Computed values

Zn and Hf co-doped wurtzite GaN (8.33% and 8.33% of cation sites, respectively), (0001) film, biaxial strain ε = +2%, one quasi-random cation arrangement in a Ga40Zn4Hf4N48 cell by r²SCAN+rVV10 (remark: not checked against measurements) → basal-plane static dielectric constant at fixed strain 10.75, static relative permittivity εr along c at constant strain 13.32
wurtzite Zn0.67Mg0.33O with Se on 4.17% of the anion sites, stress-free, one quasi-random Zn32Mg16O46Se2 cell by r²SCAN (remark: not checked against measurements) → basal-plane static dielectric constant at fixed strain 7.67, static relative permittivity εr along c at constant strain 8.85
Li and Y co-doped wurtzite ZnO (8.33% and 8.33% of cation sites, respectively), 0 GPa, Zn40Li4Y4O48 quasirandom supercell, single configuration by GGA-PBEsol (remark: not checked against measurements) → basal-plane static dielectric constant at fixed strain 9.96, static relative permittivity εr along c at constant strain 12.71
B4 GaN with 8.33% P occupancy of the anion site, fully relaxed Ga48P4N44 supercell by LDA (remark: not checked against measurements) → basal-plane static dielectric constant at fixed strain 10.40, static relative permittivity εr along c at constant strain 11.74
Sn-substituted wurtzite ZnO (cation-site fraction 2.08%) with compensating cation vacancies (cation-site fraction 2.08%), 0 GPa, Zn46SnO48 quasirandom supercell, single configuration by HSE06 (remark: not checked against measurements) → basal-plane static dielectric constant at fixed strain 8.28, static relative permittivity εr along c at constant strain 9.40
Be and Hf co-doped wurtzite GaN (4.17% and 4.17% of cation sites, respectively), 0 GPa, Ga44Be2Hf2N48 quasirandom supercell, single configuration by GGA-PBEsol (remark: not checked against measurements) → basal-plane static dielectric constant at fixed strain 10.35, static relative permittivity εr along c at constant strain 11.60